Simulation summary

According to DFT (PBE), Bi₂Te (P-3m1, #164) has a heat of formation of -0.13 eV/atom.